According to DFT (r2SCAN), Ga5P3Se3 in Pmm2 (at 600 K) has a frequency below which phonons contribute 50% of κ<sub>L</sub> of 49 cm^-1 and a frequency below which phonons contribute 90% of κ<sub>L</sub> of 115 cm^-1.
According to DFT (r2SCAN), TiAl3-type Pd<sub>3</sub>In in I4/mmm, #139 (at 600 K) has a frequency below which phonons contribute 50% of κ<sub>L</sub> of 85 cm^-1 and a frequency below which phonons contribute 90% of κ<sub>L</sub> of 148 cm^-1.
At the r2SCAN+rVV10 level, AgIn<sub>2</sub>PSe<sub>2</sub> in I-4m2, #119 (at 300 K) shows a frequency below which phonons contribute 50% of κ<sub>L</sub> of 49 cm^-1 and a frequency below which phonons contribute 90% of κ<sub>L</sub> of 124 cm^-1.
At the r2SCAN+rVV10 level, 2H-molybdenum diselenide (at 300 K) shows a frequency below which phonons contribute 50% of κ<sub>L</sub> of 61 cm^-1 and a frequency below which phonons contribute 90% of κ<sub>L</sub> of 126 cm^-1.
According to DFT (r2SCAN), Cu<sub>2</sub>InAlS<sub>4</sub> in I-4, #82 (at 300 K) has a frequency below which phonons contribute 50% of κ<sub>L</sub> of 36 cm^-1 and a frequency below which phonons contribute 90% of κ<sub>L</sub> of 59 cm^-1.
According to DFT (r2SCAN), MgGaCrS<sub>4</sub> in Imma, #74 (at 600 K) has a frequency below which phonons contribute 50% of κ<sub>L</sub> of 49 cm^-1 and a frequency below which phonons contribute 90% of κ<sub>L</sub> of 160 cm^-1.
At the r2SCAN+U level, BiCrSnO<sub>6</sub> in P4<sub>2</sub>nm, #102 (at 600 K) shows a frequency below which phonons contribute 50% of κ<sub>L</sub> of 68 cm^-1 and a frequency below which phonons contribute 90% of κ<sub>L</sub> of 174 cm^-1.
At the DFT (r2SCAN) level, CdGa4P4S in R3m (at 600 K) shows a frequency below which phonons contribute 50% of κ<sub>L</sub> of 74 cm^-1 and a frequency below which phonons contribute 90% of κ<sub>L</sub> of 127 cm^-1.
According to r2SCAN+U, Ba<sub>2</sub>La<sub>2</sub>NiTe<sub>2</sub>O<sub>12</sub> in R-3, #148 (at 300 K) has a frequency below which phonons contribute 50% of κ<sub>L</sub> of 52 cm^-1 and a frequency below which phonons contribute 90% of κ<sub>L</sub> of 109 cm^-1.
At the r2SCAN+U level, MnTi2SbO8 in Cmmm (at 300 K) shows a frequency below which phonons contribute 50% of κ<sub>L</sub> of 110 cm^-1 and a frequency below which phonons contribute 90% of κ<sub>L</sub> of 272 cm^-1.
According to r2SCAN+U, SrLaFeSnO<sub>6</sub> in Pc, #7 (at 600 K) has a frequency below which phonons contribute 50% of κ<sub>L</sub> of 53 cm^-1 and a frequency below which phonons contribute 90% of κ<sub>L</sub> of 225 cm^-1.
According to r2SCAN+rVV10, GeSi2Se6 in C2/c (at 600 K) has a frequency below which phonons contribute 50% of κ<sub>L</sub> of 30 cm^-1 and a frequency below which phonons contribute 90% of κ<sub>L</sub> of 112 cm^-1.
At the DFT (r2SCAN) level, Ba2LaRuO6 in C2/m (at 300 K) shows a frequency below which phonons contribute 50% of κ<sub>L</sub> of 86 cm^-1 and a frequency below which phonons contribute 90% of κ<sub>L</sub> of 326 cm^-1.
At the r2SCAN+U level, SrVMoO<sub>6</sub> in P1, #1 (at 600 K) shows a frequency below which phonons contribute 50% of κ<sub>L</sub> of 57 cm^-1 and a frequency below which phonons contribute 90% of κ<sub>L</sub> of 219 cm^-1.
According to DFT (r2SCAN), calcium uranate in R-3m, #166 (at 300 K) has a frequency below which phonons contribute 50% of κ<sub>L</sub> of 86 cm^-1 and a frequency below which phonons contribute 90% of κ<sub>L</sub> of 325 cm^-1.
At the r2SCAN+rVV10 level, SrCa<sub>2</sub>SnSe<sub>4</sub> in P2/m, #10 (at 300 K) shows a frequency below which phonons contribute 50% of κ<sub>L</sub> of 45 cm^-1 and a frequency below which phonons contribute 90% of κ<sub>L</sub> of 138 cm^-1.
According to DFT (r2SCAN), PrBi<sub>2</sub>O<sub>4</sub>Br in P4/mmm, #123 (at 300 K) has a frequency below which phonons contribute 50% of κ<sub>L</sub> of 54 cm^-1 and a frequency below which phonons contribute 90% of κ<sub>L</sub> of 253 cm^-1.
At the r2SCAN+U level, tetragonal magnesium manganite (at 600 K) shows a frequency below which phonons contribute 50% of κ<sub>L</sub> of 83 cm^-1 and a frequency below which phonons contribute 90% of κ<sub>L</sub> of 304 cm^-1.
According to DFT (r2SCAN), TlSr<sub>2</sub>NbO<sub>6</sub> in P2<sub>1</sub>/c, #14 (at 300 K) has a frequency below which phonons contribute 50% of κ<sub>L</sub> of 49 cm^-1 and a frequency below which phonons contribute 90% of κ<sub>L</sub> of 183 cm^-1.
At the r2SCAN+U level, MgGaMoO<sub>4</sub> in Imma, #74 (at 300 K) shows a frequency below which phonons contribute 50% of κ<sub>L</sub> of 77 cm^-1 and a frequency below which phonons contribute 90% of κ<sub>L</sub> of 165 cm^-1.
At the r2SCAN+U level, LiFePO4 in Cmcm (at 600 K) shows a frequency below which phonons contribute 50% of κ<sub>L</sub> of 93 cm^-1 and a frequency below which phonons contribute 90% of κ<sub>L</sub> of 250 cm^-1.
At the r2SCAN+U level, CaLaFeTiO6 in Pc (at 300 K) shows a frequency below which phonons contribute 50% of κ<sub>L</sub> of 62 cm^-1 and a frequency below which phonons contribute 90% of κ<sub>L</sub> of 259 cm^-1.
At the r2SCAN+U level, ZnNi2IrO6 in R3 (at 600 K) shows a frequency below which phonons contribute 50% of κ<sub>L</sub> of 61 cm^-1 and a frequency below which phonons contribute 90% of κ<sub>L</sub> of 135 cm^-1.
At the DFT (r2SCAN) level, AlRhF6 in R-3 (at 300 K) shows a frequency below which phonons contribute 50% of κ<sub>L</sub> of 82 cm^-1 and a frequency below which phonons contribute 90% of κ<sub>L</sub> of 223 cm^-1.
According to DFT (r2SCAN), MgP<sub>2</sub> in Pna2<sub>1</sub>, #33 (at 600 K) has a frequency below which phonons contribute 50% of κ<sub>L</sub> of 55 cm^-1 and a frequency below which phonons contribute 90% of κ<sub>L</sub> of 128 cm^-1.
At the r2SCAN+U level, ScGa<sub>2</sub>MoO<sub>6</sub> in C2/c, #15 (at 300 K) shows a frequency below which phonons contribute 50% of κ<sub>L</sub> of 68 cm^-1 and a frequency below which phonons contribute 90% of κ<sub>L</sub> of 164 cm^-1.
At the DFT (r2SCAN) level, La<sub>3</sub>CuSnS<sub>7</sub> in P6<sub>3</sub>, #173 (at 300 K) shows a frequency below which phonons contribute 50% of κ<sub>L</sub> of 35 cm^-1 and a frequency below which phonons contribute 90% of κ<sub>L</sub> of 74 cm^-1.
At the DFT (r2SCAN) level, NbRh3 in Pm-3m (at 300 K) shows a frequency below which phonons contribute 50% of κ<sub>L</sub> of 141 cm^-1 and a frequency below which phonons contribute 90% of κ<sub>L</sub> of 183 cm^-1.
At the DFT (r2SCAN) level, BaSc<sub>2</sub>S<sub>4</sub> in Pnma, #62 (at 600 K) shows a frequency below which phonons contribute 50% of κ<sub>L</sub> of 53 cm^-1 and a frequency below which phonons contribute 90% of κ<sub>L</sub> of 178 cm^-1.
At the DFT (r2SCAN) level, half-Heusler ScPtBi (at 300 K) shows a frequency below which phonons contribute 50% of κ<sub>L</sub> of 50 cm^-1 and a frequency below which phonons contribute 90% of κ<sub>L</sub> of 87 cm^-1.
At the DFT (r2SCAN) level, Ca3Ta2O8 in I41/a (at 600 K) shows a frequency below which phonons contribute 50% of κ<sub>L</sub> of 46 cm^-1 and a frequency below which phonons contribute 90% of κ<sub>L</sub> of 285 cm^-1.
At the r2SCAN+rVV10 level, 4H-tin diselenide in P6<sub>3</sub>mc, #186 (at 300 K) shows a frequency below which phonons contribute 50% of κ<sub>L</sub> of 49 cm^-1 and a frequency below which phonons contribute 90% of κ<sub>L</sub> of 110 cm^-1.